2H-CsNiF3 was studied in r2SCAN meta-GGA, where its theoretical gap between filled and empty bands at the mesh's k-points, which can be wider than the band gap (0 if under 0.1 eV) equals 3.16 eV.
Within MACE-MPA-0 (machine-learned potential), Mn2CuCoGe2 in P-6m2, no. 187 is found to have a shear modulus (Hill average) of 54.11 GPa, a Young's modulus (Hill average) of 140.9 GPa, an elastic constant C11 of 237.4 GPa, an elastic constant C12 of 116.5 GPa, an elastic constant C13 of 55.33 GPa and an elastic constant C33 of 171.8 GPa.
hexagonal BN was studied in vdW-DF-cx, where its lowest optical phonon at the zone centre (negative if imaginary) equals 58.62 cm⁻¹.
An atomically thin sheet of WSe2 (+3% in-plane biaxial strain) was studied in GGA-PBE, where its theoretical smallest direct gap equals 1.222 eV.